DFT results

We ran G₀W₀@r2SCAN on hexagonal HfB2 and found that its excited-electron lifetime at 2 eV from one-shot GW is 32.7 fs, its G₀W₀ IMFP for 2 eV electrons is 30.0 nm and its G₀W₀ IMFP for 5 eV electrons is 4.0 nm.
We ran G₀W₀@r2SCAN on Au2SnSb in Pmmn and found that its excited-electron lifetime at 2 eV from one-shot GW is 10.3 fs, its G₀W₀ IMFP for 2 eV electrons is 9.6 nm, its G₀W₀ IMFP for 5 eV electrons is 1.7 nm, its G0W0 hole lifetime at 2 eV is 10.2 fs and its G0W0 hole inelastic mean free path at 2 eV is 6.4 nm.
We ran G₀W₀@r2SCAN on LaCu2Ga8 in I4/mmm (start: r²SCAN) and found that its excited-electron lifetime at 2 eV from one-shot GW is 16.7 fs, its G₀W₀ IMFP for 2 eV electrons is 3.0 nm, its G0W0 hole lifetime at 2 eV is 12.0 fs, its G0W0 hole inelastic mean free path at 2 eV is 6.8 nm and its G₀W₀ IMFP for 5 eV electrons is 1.3 nm.
We ran G₀W₀@r2SCAN on MgAlB4 in P6/mmm and found that its excited-electron lifetime at 2 eV from one-shot GW is 13.8 fs, its G₀W₀ IMFP for 2 eV electrons is 16.3 nm, its G₀W₀ IMFP for 5 eV electrons is 3.8 nm, its G0W0 hole lifetime at 2 eV is 9.4 fs and its G0W0 hole inelastic mean free path at 2 eV is 9.5 nm.
We ran G₀W₀@r2SCAN on NiGe2 in Fm-3m and found that its excited-electron lifetime at 2 eV from one-shot GW is 9.6 fs, its G₀W₀ IMFP for 2 eV electrons is 8.4 nm, its G₀W₀ IMFP for 5 eV electrons is 3.8 nm, its G0W0 hole lifetime at 2 eV is 9.8 fs and its G0W0 hole inelastic mean free path at 2 eV is 3.7 nm.
When Ca3H3Cl in P4/nmm (start: r²SCAN) is calculated with G₀W₀@r2SCAN, the excited-electron lifetime at 2 eV from one-shot GW is 3.3 fs, the G₀W₀ IMFP for 2 eV electrons is 0.7 nm, the G0W0 hole lifetime at 2 eV is 0.7 fs, the G0W0 hole inelastic mean free path at 2 eV is 0.2 nm and the G₀W₀ IMFP for 5 eV electrons is 0.2 nm.
When Sr3Ir in Cmcm is calculated with G₀W₀@r2SCAN, the excited-electron lifetime at 2 eV from one-shot GW is 3.8 fs, the G₀W₀ IMFP for 2 eV electrons is 1.0 nm, the G₀W₀ IMFP for 5 eV electrons is 0.3 nm, the G0W0 hole lifetime at 2 eV is 5.5 fs and the G0W0 hole inelastic mean free path at 2 eV is 0.5 nm.
We ran G₀W₀@r2SCAN on TiWC2 in R-3m and found that its excited-electron lifetime at 2 eV from one-shot GW is 7.9 fs, its G₀W₀ IMFP for 2 eV electrons is 3.1 nm, its G₀W₀ IMFP for 5 eV electrons is 0.8 nm, its G0W0 hole lifetime at 2 eV is 11.6 fs and its G0W0 hole inelastic mean free path at 2 eV is 7.2 nm.
We ran G₀W₀@r2SCAN on Cu2Si in P63/mmc and found that its excited-electron lifetime at 2 eV from one-shot GW is 10.0 fs, its G₀W₀ IMFP for 2 eV electrons is 9.7 nm, its G₀W₀ IMFP for 5 eV electrons is 3.0 nm, its G0W0 hole lifetime at 2 eV is 15.8 fs and its G0W0 hole inelastic mean free path at 2 eV is 10.3 nm.
We ran G₀W₀@r2SCAN on Ti3Pd2CdO in Fd-3m (start: r²SCAN) and found that its excited-electron lifetime at 2 eV from one-shot GW is 2.4 fs, its G₀W₀ IMFP for 2 eV electrons is 0.2 nm, its G0W0 hole lifetime at 2 eV is 4.3 fs, its G0W0 hole inelastic mean free path at 2 eV is 0.7 nm and its G₀W₀ IMFP for 5 eV electrons is 0.3 nm.
We ran G₀W₀@r2SCAN on Cu3Zn2Ga in P4/mmm and found that its excited-electron lifetime at 2 eV from one-shot GW is 25.8 fs, its G₀W₀ IMFP for 2 eV electrons is 26.8 nm, its G₀W₀ IMFP for 5 eV electrons is 5.5 nm, its G0W0 hole lifetime at 2 eV is 18.2 fs and its G0W0 hole inelastic mean free path at 2 eV is 10.7 nm.
We ran G₀W₀@r2SCAN on Cu2AuGa8 in P4/mmm (start: r²SCAN) and found that its excited-electron lifetime at 2 eV from one-shot GW is 12.4 fs, its G₀W₀ IMFP for 2 eV electrons is 12.3 nm, its G0W0 hole lifetime at 2 eV is 10.2 fs, its G0W0 hole inelastic mean free path at 2 eV is 8.6 nm and its G₀W₀ IMFP for 5 eV electrons is 3.5 nm.
When Sn3Te4 in R-3m (start: r²SCAN) is calculated with G₀W₀@r2SCAN, the excited-electron lifetime at 2 eV from one-shot GW is 14.7 fs, the G₀W₀ IMFP for 2 eV electrons is 5.5 nm, the G0W0 hole lifetime at 2 eV is 4.5 fs, the G0W0 hole inelastic mean free path at 2 eV is 2.7 nm and the G₀W₀ IMFP for 5 eV electrons is 1.4 nm.
We ran G₀W₀@r2SCAN on MgReC2 in P6_3/mmc and found that its excited-electron lifetime at 2 eV from one-shot GW is 4.2 fs, its G₀W₀ IMFP for 2 eV electrons is 2.5 nm, its G₀W₀ IMFP for 5 eV electrons is 0.9 nm, its G0W0 hole lifetime at 2 eV is 3.2 fs and its G0W0 hole inelastic mean free path at 2 eV is 1.6 nm.
When Cu6Zn6Al in I4/mmm (start: r²SCAN) is calculated with G₀W₀@r2SCAN, the excited-electron lifetime at 2 eV from one-shot GW is 25.0 fs, the G₀W₀ IMFP for 2 eV electrons is 22.0 nm, the G0W0 hole lifetime at 2 eV is 16.1 fs, the G0W0 hole inelastic mean free path at 2 eV is 9.6 nm and the G₀W₀ IMFP for 5 eV electrons is 4.9 nm.
When Y2Au6Cd in I4/mmm (start: r²SCAN) is calculated with G₀W₀@r2SCAN, the excited-electron lifetime at 2 eV from one-shot GW is 10.9 fs, the G₀W₀ IMFP for 2 eV electrons is 4.9 nm, the G0W0 hole lifetime at 2 eV is 10.5 fs, the G0W0 hole inelastic mean free path at 2 eV is 6.4 nm and the G₀W₀ IMFP for 5 eV electrons is 1.0 nm.
When Ni5Si3 in C2/c (start: r²SCAN) is calculated with G₀W₀@r2SCAN, the excited-electron lifetime at 2 eV from one-shot GW is 8.5 fs, the G₀W₀ IMFP for 2 eV electrons is 4.8 nm, the G0W0 hole lifetime at 2 eV is 4.6 fs, the G0W0 hole inelastic mean free path at 2 eV is 0.3 nm and the G₀W₀ IMFP for 5 eV electrons is 1.5 nm.
We ran G₀W₀@r2SCAN on hexagonal Pt2Si and found that its excited-electron lifetime at 2 eV from one-shot GW is 21.7 fs, its G₀W₀ IMFP for 2 eV electrons is 14.1 nm, its G₀W₀ IMFP for 5 eV electrons is 2.4 nm, its G0W0 hole lifetime at 2 eV is 14.4 fs and its G0W0 hole inelastic mean free path at 2 eV is 2.1 nm.
We ran G₀W₀@r2SCAN on Rh2Si in Fm-3m and found that its excited-electron lifetime at 2 eV from one-shot GW is 8.2 fs, its G₀W₀ IMFP for 2 eV electrons is 6.7 nm, its G₀W₀ IMFP for 5 eV electrons is 2.3 nm, its G0W0 hole lifetime at 2 eV is 3.0 fs and its G0W0 hole inelastic mean free path at 2 eV is 1.0 nm.
We ran G₀W₀@r2SCAN on ScPb3 in Pm-3m and found that its excited-electron lifetime at 2 eV from one-shot GW is 2.7 fs, its G₀W₀ IMFP for 2 eV electrons is 1.7 nm, its G₀W₀ IMFP for 5 eV electrons is 0.9 nm, its G0W0 hole lifetime at 2 eV is 7.3 fs and its G0W0 hole inelastic mean free path at 2 eV is 7.4 nm.
When Cu3In in Pm-3m is calculated with G₀W₀@r2SCAN, the excited-electron lifetime at 2 eV from one-shot GW is 16.5 fs, the G₀W₀ IMFP for 2 eV electrons is 17.7 nm, the G₀W₀ IMFP for 5 eV electrons is 4.8 nm, the G0W0 hole lifetime at 2 eV is 26.6 fs and the G0W0 hole inelastic mean free path at 2 eV is 8.5 nm.
We ran G₀W₀@r2SCAN on Zr2Cl3 in P-3m1 (start: r²SCAN) and found that its excited-electron lifetime at 2 eV from one-shot GW is 10.3 fs, its G₀W₀ IMFP for 2 eV electrons is 3.8 nm, its G0W0 hole lifetime at 2 eV is 6.3 fs, its G0W0 hole inelastic mean free path at 2 eV is 0.6 nm and its G₀W₀ IMFP for 5 eV electrons is 0.6 nm.
We ran G₀W₀@r2SCAN on RbK4Ba in P-3m1 (start: r²SCAN) and found that its excited-electron lifetime at 2 eV from one-shot GW is 2.1 fs, its G₀W₀ IMFP for 2 eV electrons is 0.8 nm, its G0W0 hole lifetime at 2 eV is 1.0 fs, its G0W0 hole inelastic mean free path at 2 eV is 0.4 nm and its G₀W₀ IMFP for 5 eV electrons is 0.1 nm.
When ordered W0.25Mo0.75 in Fm-3m is calculated with G₀W₀@r2SCAN, the excited-electron lifetime at 2 eV from one-shot GW is 12.3 fs, the G₀W₀ IMFP for 2 eV electrons is 6.1 nm, the G₀W₀ IMFP for 5 eV electrons is 1.6 nm, the G0W0 hole lifetime at 2 eV is 14.6 fs and the G0W0 hole inelastic mean free path at 2 eV is 7.5 nm.